Within r2SCAN+rVV10, cubic Y$_3$AlN in Pm$\bar{3}$m ((111) biaxial strain, ε = -1.6%) is found to have a density of states N(E) averaged over approximately E$_F$ ± 0.2 eV of 0.383 states/eV per atom, an E(ε) − E(0) of 7.553 meV per atom and an average in-plane normal stress (+ tensile, − compressive) of -3.600 GPa.
AgCu2Al3 in P-3m1 was studied in mBEEF, where its density of states N(E) averaged over approximately E$_F$ ± 0.2 eV equals 0.324 states/eV per atom.
In4NSb3 in Cm was studied in optB88-vdW, where its density of states N(E) averaged over approximately E$_F$ ± 0.2 eV equals 0.199 states/eV per atom.
Within LDA, tetragonal Fe$_6$AlGe in P4/mmm is found to have a density of states N(E) averaged over approximately E$_F$ ± 0.2 eV of 1.025 states/eV per atom, a spin polarization near E$_F$ of -23.32 % and a highest spin magnetic moment among all atomic sites of 2.059 μB.
Within LDA, orthorhombic MgY$_2$Rh$_2$ in Immm (at p = 3 GPa) is found to have a density of states N(E) averaged over approximately E$_F$ ± 0.2 eV of 0.526 states/eV per atom.
MgY3C in Pm-3m was studied in r2SCAN-L, where its density of states N(E) averaged over approximately E$_F$ ± 0.2 eV equals 1.284 states/eV per atom.
Within r2SCAN+rVV10, trigonal CrGa$_2$S$_4$ in P$\bar{3}$m1 ((0001) biaxial strain, ε = -1.5%) is found to have a density of states N(E) averaged over approximately E$_F$ ± 0.2 eV of 0.509 states/eV per atom, a spin polarization near E$_F$ of 77.26 %, a highest spin magnetic moment among all atomic sites of 3.467 μB, an E(ε) − E(0) of 3.728 meV per atom and an average in-plane normal stress (+ tensile, − compressive) of -2.053 GPa.
hexagonal Ba$_3$Si$_5$ in P$\bar{6}$2m was studied in r2SCAN+D3(BJ), where its density of states N(E) averaged over approximately E$_F$ ± 0.2 eV equals 0.329 states/eV per atom.
tetragonal Ta$_3$Mo in P4/nmm was studied in PBEsol, where its density of states N(E) averaged over approximately E$_F$ ± 0.2 eV equals 1.071 states/eV per atom.
Within WC, tetragonal CaLa$_2$PtO in P4/mmm is found to have a density of states N(E) averaged over approximately E$_F$ ± 0.2 eV of 0.756 states/eV per atom.
Within PBEsol, Sc2TiAl in Fm-3m is found to have a density of states N(E) averaged over approximately E$_F$ ± 0.2 eV of 1.078 states/eV per atom, an average band velocity magnitude at E$_F$ of 2.637 10⁵ m/s, a spin polarization near E$_F$ of 44.29 %, a Voigt–Reuss–Hill shear modulus of 35.53 GPa, a Young's modulus E in the Hill approximation of 92.72 GPa and a C$_{11}$ of 96.90 GPa.
cubic Mg$_2$Sc$_6$CO in Fm$\bar{3}$m was studied in HSE06, where its density of states N(E) averaged over approximately E$_F$ ± 0.2 eV equals 0.529 states/eV per atom, its Voigt–Reuss–Hill shear modulus equals 61.07 GPa, its Young's modulus E in the Hill approximation equals 149.2 GPa, its C$_{11}$ equals 142.5 GPa, its C$_{12}$ equals 62.61 GPa and its C$_{44}$ equals 81.16 GPa.